AuLiSe2 (#12) by r²SCAN+rVV10 => net magnetic moment 0.00 μB per atom
BaS2Sn (#14) by r²SCAN+rVV10 => net magnetic moment 0.00 μB per atom
AgAs2In3Se2 (#115) by r²SCAN+rVV10 => net magnetic moment 0.00 μB per atom
Ca2PbSnTe4 (R-3m) by r2SCAN meta-GGA => net magnetic moment 0.00 μB per atom
Cu2Te (Fm-3m) by r2SCAN meta-GGA => net magnetic moment 0.00 μB per atom
SSeSi (#46) by r²SCAN+rVV10 => net magnetic moment 0.00 μB per atom
Co8GaMn4Si3 (#166) by r2SCAN meta-GGA => net magnetic moment 1.19 μB per atom
antiperovskite Mn3NNi (#221) by r2SCAN meta-GGA => net magnetic moment 0.00 μB per atom
AlFH4K2 (#123) by r2SCAN meta-GGA => net magnetic moment 0.00 μB per atom
FeRh4Ga5 (P4/mmm) by r2SCAN meta-GGA => net magnetic moment 0.00 μB per atom
B2Rh5Sc2Ti (#127) by r2SCAN meta-GGA => net magnetic moment 0.00 μB per atom
CuO6Ra2Te (#139) by HSE06 hybrid DFT => net magnetic moment 0.00 μB per atom
Tc2FeAl3 (Pmmm) by revTPSS => net magnetic moment 0.00 μB per atom
Na6O6Te (#148) by r2SCAN meta-GGA => net magnetic moment 0.00 μB per atom
AgHf2Pd3Zr6 (#123) by r2SCAN meta-GGA => net magnetic moment 0.00 μB per atom
Co8Sc3Sn (#160) by r2SCAN meta-GGA => net magnetic moment 0.92 μB per atom
AlNaO2 (#227) by r2SCAN meta-GGA => net magnetic moment 0.00 μB per atom
GaSe2 (#14) by r²SCAN+rVV10 => net magnetic moment 0.00 μB per atom
AsKMg (#129) by r²SCAN+rVV10 => net magnetic moment 0.00 μB per atom
Li2Cr4Si4O13 (P-1) by r²SCAN+U => net magnetic moment 0.00 μB per atom
AcGaO3 (#167) by r2SCAN meta-GGA => net magnetic moment 0.00 μB per atom
BeCu3 (#123) by r2SCAN meta-GGA => net magnetic moment 0.00 μB per atom
Ba2TeF2 (I4/mmm) by r2SCAN meta-GGA => net magnetic moment 0.00 μB per atom
CaNaP (#189) by r2SCAN meta-GGA => net magnetic moment 0.00 μB per atom
BiInO4 (#13) by r²SCAN+rVV10 => net magnetic moment 0.00 μB per atom
Li2Cu5Si4O14 (P-1) by r²SCAN+U => net magnetic moment 0.00 μB per atom
O4SnZr (#13) by r2SCAN meta-GGA => net magnetic moment 0.00 μB per atom
UCu2P2 (P-3m1) by r2SCAN meta-GGA => net magnetic moment 0.00 μB per atom
Mn2O8Sn3 (#186) by r2SCAN meta-GGA => net magnetic moment 0.00 μB per atom
Cu2La4O (#139) by r2SCAN meta-GGA => net magnetic moment 0.00 μB per atom
CaNi2P4 (#70) by r2SCAN meta-GGA => net magnetic moment 0.00 μB per atom
La4Os6O19 (I23) by DFT (PBEsol) => net magnetic moment 0.00 μB per atom